First-principles data

Task: estimate the r²SCAN0 result for monoclinic tin diselenide (SnSe2) [C2/c].
Answer: calculated Eg 1.71 eV
Measurements on SnSe2 (P-3m1) find a band gap of 1.0 eV.

Task: estimate the GGA-PBEsol result for tetragonal Ni4Pd3Fe [I4/mmm].
Answer: isotropic aggregate VS 2.973 km/s and Debye temperature from elastic constants 430.0 K

Task: estimate the HISS result for cubic Pd5Sr [F-43m].
Answer: calculated Eg 0.00 eV

Q: What does r²SCAN give for SrPd2Sn2 [P4/nmm]?
A: The cell volume per atom is 23.3 Å^3/atom.

Task: estimate the SevenNet-0+D3(BJ) (machine-learned potential) result for orthorhombic CdZn2Se3 [Cmc21] (remark: without LO-TO splitting).
Answer: highest Γ-point phonon frequency 208 cm-1

Task: estimate the MACE-MPA-0 (machine-learned potential) result for cubic TiZr3N [Pm-3m].
Answer: lowest q = 0 optical phonon frequency ν_opt (minus sign if imaginary) 123.0 cm-1

Q: What does PBEsol+SOC give for Ru2CoNiAl4 [P4mm]?
A: The N(E) within ~0.2 eV of EF is 0.591 states/eV per atom.

Q: What does r²SCAN+SOC give for tetragonal CuPd2Co2 [I4mm]?
A: The net magnetization is 0.81 μ_B/atom.

Q: What does EAM (force field) give for hexagonal PdCuNi10 [P-6m2]?
A: The bulk modulus K is 150 GPa.

Q: What does LDA give for tetragonal YCaSeS [P4mm]?
A: The N(E) within ~0.2 eV of EF is 0.284 states/eV per atom.

Task: estimate the r²SCAN result for Fe6C3N2 [R-3m].
Answer: N(E) within ~0.4 eV of EF 0.827 states/eV per atom

Q: What does r²SCAN give for CaWMnP2 [I-4m2] (+2% uniaxial strain along [100])?
A: The N(E) within ~0.2 eV of EF is 0.529 states/eV per atom, the degree of spin polarisation around EF is 5.89 % and the max. atomic spin moment ms is 3.202 μB.